Calculated properties

[transition-state theory on rev-vdW-DF2//r2SCAN+rVV10 (no better than guessing on published processes)] bare W(110) versus amorphous SiO2 with 4.1 OH per nm², initial uptake of TaCl5 after the inhibitor aniline (100 Pa; a full layer wherever it stays), precursor at 10 Pa (remark: this method missed its lab check on sticking probabilities; first steps on ideal surfaces, not a film's selectivity; one patch of a glass that a learned potential made; the slab has a lower form; this approach missed its lab check on selectivity; uptake on W(110) may be too high): log10 of the uptake rate ratio of W(110) to SiO2 at 250 °C = 0.4, log10 of the uptake rate ratio of W(110) to SiO2 at 400 °C = 0.8, log10 of the uptake rate ratio of W(110) to SiO2 at 550 °C = 1.0